MACE-MPA-0+D3(BJ) (machine-learned potential) predicts that trigonal Ga4SSeTe2 (space group #156) (under uniaxial strain of -1.6% in the [11-20] direction) has an elastic strain energy of 1.293 meV per atom and an applied uniaxial stress (σ > 0 for tension) of -0.976 GPa.